hybrid DFT (HSE06) predicts that HfTaAsP in P-6m2, hexagonal (remark: doubtful: it includes the strain energy of another functional's geometry) has a formation energy per atom of -0.99 eV atom⁻¹.
DFT (r2SCAN) predicts that NiCu2Sn2 in P-6m2 has a mass density of 8.670 g/cm³, an average nearest-neighbour interatomic distance of 2.506 Å, a lattice parameter a of 4.291 Å, a lattice parameter c of 5.082 Å and a mean Ni-site bond distance (CN = 11) of 2.660 Å.
DFT-PBEsol predicts that TaNbSi3C5 in P3m1, trigonal has an elastic stiffness coefficient c44 of 66.94 GPa, a Hill-averaged Poisson ratio of 0.285, a longitudinal acoustic velocity (polycrystalline average) of 7.670 km s⁻¹, a transverse elastic wave velocity in the polycrystal of 4.207 km s⁻¹ and a Debye temperature (elastic) of 613.3 K.
LDA (VWN) predicts that 3R-NbS2 ((0001) in-plane biaxial strain of -1%) has a computed energy band gap of 0.00 eV. Experiment gives unstrained NbS2 (phase not stated) a band gap of 0 eV (a metal, no gap).
HISS predicts that CsMg4PAs2 in P4/mmm, tetragonal has a Debye temperature (elastic) of 278.2 K.
DFT-PBEsol predicts that rhombohedral Al4C3 (uniaxial [1-100] strain of -1.5%) has a lowest optical phonon frequency at Γ (imaginary shown as negative) of 165.5 cm-1, a Tr(κL)/3 at room temperature of 26.78 W/m-K, a κL perpendicular to c at room temperature of 28.12 W/m-K, a lattice thermal conductivity κL along c at room temperature of 24.11 W/m-K and a direction-averaged lattice contribution to the thermal conductivity at room temperature with every element isotopically pure of 26.83 W/m-K.
SevenNet-l3i5 (machine-learned potential) predicts that TiSn2O6 in P-31m, trigonal has a volume of 11.7 Å³ per atom.
DFT (r2SCAN) predicts that ordered In0.5Ga0.5P0.5As0.5 in R3m, rhombohedral (under biaxial strain of -4.5% in the (0001) plane, other dimensions fixed) has a lowest optical phonon frequency at Γ (imaginary shown as negative) of 38.96 cm-1.